DFT results

Crystal; Space group; Case; Theory; Remark; Result; expt.
SnTaS2; P63/mmc; -; DFT-r2SCAN; -; magnetic moment per atom 0.00 μB per atom; -
Ca₂PCl; #15; -; r²SCAN+rVV10; -; mean atomic volume 24.7 Å^3/atom; -
Ba₃YTe₂Se₃; #193; -; r²SCAN+rVV10; -; magnetic moment per atom 0.00 μB per atom; -
LiSrBr₂Cl; #62; -; r²SCAN+rVV10; -; calculated smallest valence-to-conduction band separation at the same k-point 5.72 eV; -
CsLuTe2; P-3m1; -; r²SCAN+rVV10; -; enthalpy of formation -1.56 eV per atom; -
Bi2Zn5Si4F36; P-3; (0001) surface; DD-RSH-CAM, with the vacuum from r²SCAN+rVV10; -; "ionization energy (IE) calculated with the DD-RSH-CAM hybrid functional 14.80 eV; EA (DD-RSH-CAM) 5.97 eV"; -
tetragonal lanthanum oxide chloride; #129; -; DFT-r2SCAN; -; "ρ_calc 5.36 g/cc; energy relative to competing phases -206 meV atom⁻¹; atomization energy per atom 6.20 eV per atom"; density = 5.41 g/cm³ (PbFCl type, X-ray density from lattice constants, X-ray diffraction)
hexagonal 4H-SiC with Al at a doping level of 10^16.1 cm⁻³ (growth conditions: 1600 °C, anion share 1); -; -; VASP (PBEsol); -; "log₁₀(p/cm⁻³) 16.02; acceptor level above the valence band maximum 0.160 eV; solid solubility as log10(atoms/cm³) 20.13; supersaturation of the dopant -1.94 eV"; -
9 µm of 2H-AlN, doped to 2e15 cm⁻³; -; -; Quantum ESPRESSO (PBE); -; "VBR 4130 V; maximum electric field at breakdown 4.78 MV/cm; log10 of the tunneling current at the breakdown voltage -7.13 A/cm²; electric field for an electron ionisation coefficient of 10⁴ cm⁻¹ 5.47 MV/cm; v_drift of electrons at breakdown 0.954 10⁷ cm/s"; -
(001) CsOsSn₄ surface; #140; -; DFT-PBE; -; work function 1.17 eV; -
HfN on nitride planes Al·Al·Al·Al·Al·Al·Al·Al·Al·Al·Al·Ga·Ga on GaN at −1% strain; -; -; our DFT code (LDA); planes in order from the GaN; "sheet carrier density 32.5 10¹²/cm²; average ΦB 1.34 eV; lowest buckling distance among the nitride planes 0.56 Å; depth of the 2DEG in the channel 10.3 Å; intersubband energy separation ΔE 0.306 eV"; -
CuAlS₂ with Be impurities at 10^16.5 cm⁻³, obtained under growth conditions of T = 925 °C, anion share 1 and Cu share 1; -; -; our DFT code (r²SCAN); in holes, at the solubility limit; log10 of the maximum achievable doping in cm⁻³ 21.27; -
ZrN on 1.8 nm HfO2 and 0.7 nm SiO2, cap plane with 1 Zr, oxygen plane with 3 vacant, contact plane with 4 vacant, second plane with 2 O; -; -; our DFT code (LDA); -; "threshold voltage 0.0445 V; gate effective work function 4.25 eV; ideal work of separation 7.47 J/m²"; -
Pt3B; Cm; (001) surface; DFT-PBE; -; adsorption energy of atomic hydrogen calculated with the PBE functional -0.34 eV; -
PbZnF6; R-3; -; r²SCAN+rVV10; -; "electron density-of-states effective mass 0.64 m0; electron effective mass in the lightest direction 0.61 m0; heaviest principal electron mass 0.68 m0; energy of the next band above the CBM at the same k-point, relative to the CBM 5.00 eV; DOS effective mass md* for holes 11.80 m0; hole effective mass in the lightest direction 2.26 m0"; -
GdPt3Ge; P4mm; -; DFT-r2SCAN; -; "ρ_calc 14.42 g/cc; energy relative to competing phases -14 meV atom⁻¹; atomization energy per atom 5.96 eV per atom; electronic DOS g(EF) 0.41 per eV per atom"; -
CsAlTiO₄; #216; -; DFT-HSE06; -; calculated energy gap 6.04 eV; -
BaCuGe; #194; -; r²SCAN+rVV10; -; mean atomic volume 25.6 Å^3/atom; -
Ir₇Al; #225; interstitial H atom (Hᵢ); DFT-r2SCAN; -; "Eb of one added H atom -0.75 eV; effective volume of one added hydrogen atom 2.6 Å^3; ΔM_tot of the cell on adding one H atom 0.00 μ_B"; -
ThSiSe; #139; -; r²SCAN+rVV10; -; enthalpy of formation -1.37 eV per atom; -
BPSe₂S₂; #1; B-site Be (Be_B); r²SCAN+rVV10, against HSE06's band edges; -; "dopant acceptor ionization energy EA − EV 0.50 eV; depth ΔE of the deepest defect level from the closer of Ec and Ev 0.50 eV"; -
In(SO₄)(OH); #9; -; DFT-r2SCAN; -; "ρ_calc 3.86 g/cc; energy relative to competing phases -15 meV atom⁻¹; atomization energy per atom 4.29 eV per atom"; -
Sb solute in Ag at T = 300 °C; -; -; our DFT code (LDA); -; "impurity–vacancy exchange barrier 0.540 eV; common logarithm of the diffusion constant of the solute in cm²/sec -16.00"; -
RbAu₅Sn₄; #164; -; DFT-PBE; -; magnetic moment per atom 0.00 μB per atom; -